Simulation summary

MgRhPd2B (P4/mmm, tetragonal) by r2SCAN meta-GGA => color coordinate L* 85, a* coordinate in CIELAB color space -3, b* coordinate in CIELAB colour space 3, chroma C* 4